First-principles data

Within DFT-PBE, Ti3SeS2 (Cm) is found to have a density of electronic states g(E) within roughly 0.4 eV on either side of the Fermi level of 0.332 states/eV per atom. MoTaS3Se (P3m1) was studied in r²SCAN+D3(BJ), where its density of electronic states g(E) within roughly 0.4 eV on either side of the Fermi level equals 0.324 states/eV per atom. Within DFT-PBE, the Sn_Al defect (next to 6 Al and 6 Ti) in AlNbTiC (P-6m2) (12.5% Sn-doped) is found to have a density of electronic states g(E) within roughly 0.4 eV on either side of the Fermi level of 0.349 states/eV per atom. The Te_Se[0] defect (next to 6 Sb) in ScSbSe2Te (R3m) (supercell size: 30 atoms) was studied in optB88-vdW, where its density of electronic states g(E) within roughly 0.4 eV on either side of the Fermi level equals 0.206 states/eV per atom. The W_Hf defect (site 2 of 3) in ZrHf5 (P-6m2) (sublattice concentration 1/20) was studied in DFT-PBEsol, where its density of electronic states g(E) within roughly 0.4 eV on either side of the Fermi level equals 1.020 states/eV per atom. Within DFT-PBEsol, Pd (Fm-3m) (remark: doubtful) is found to have a density of electronic states g(E) within roughly 0.4 eV on either side of the Fermi level of 1.582 states/eV per atom. ordered Hf0.5Zr0.25Ti0.25Cl3 (P-31m) was studied in r²SCAN+D3(BJ), where its density of electronic states g(E) within roughly 0.4 eV on either side of the Fermi level equals 0.250 states/eV per atom. Within DFT-PBEsol, the V_Zr[0] defect (site 2 of 2) in ordered Zr0.75Ti0.25N (P4/mmm) (32-atom supercell at +0.75% (001) epitaxial strain) is found to have a density of electronic states g(E) within roughly 0.4 eV on either side of the Fermi level of 0.309 states/eV per atom. Within DFT-PBEsol, the Al_Hg defect in CsCl-type HgCa (Pm-3m) (sublattice concentration 1/16) is found to have a density of electronic states g(E) within roughly 0.4 eV on either side of the Fermi level of 0.592 states/eV per atom. Mg6P2SbAs (C2/m) was studied in DFT-PBEsol, where its density of electronic states g(E) within roughly 0.4 eV on either side of the Fermi level equals 0.125 states/eV per atom. Within DFT-r2SCAN, the Co_Ni defect (site 2 of 5) in Ni12Fe3Mn (P4/mmm) (4.17% Co-doped) is found to have a density of electronic states g(E) within roughly 0.4 eV on either side of the Fermi level of 0.539 states/eV per atom, a DOS spin polarization near EF of -46.45 %, a total spin moment per cell of 43.24 μ_B and a largest single-site spin moment (m_max) of 3.446 μ_B. Within AM05, the Ni_Co defect in face-centered cubic cobalt (12.5% Ni-doped) is found to have a density of electronic states g(E) within roughly 0.4 eV on either side of the Fermi level of 1.051 states/eV per atom, a DOS spin polarization near EF of -67.54 %, a total spin moment per cell of 12.1 μ_B and a largest single-site spin moment (m_max) of 1.699 μ_B. CuW (P4/mmm) was studied in DFT-PBE, where its density of electronic states g(E) within roughly 0.4 eV on either side of the Fermi level equals 0.716 states/eV per atom. The Ag_Mg defect (16-fold site) in Al12ScMg16 (I-43m) (sublattice concentration 1/16) was studied in SCAN, where its density of electronic states g(E) within roughly 0.4 eV on either side of the Fermi level equals 0.360 states/eV per atom. cupric oxide (CuO) (P42/mmc) was studied in DFT-PBE, where its density of electronic states g(E) within roughly 0.4 eV on either side of the Fermi level equals 0.562 states/eV per atom. Within DFT-PBE, Bi substituting for S (site 3 of 6) in PdZrWS6 (Cm) (1 in 18) is found to have a density of electronic states g(E) within roughly 0.4 eV on either side of the Fermi level of 0.234 states/eV per atom.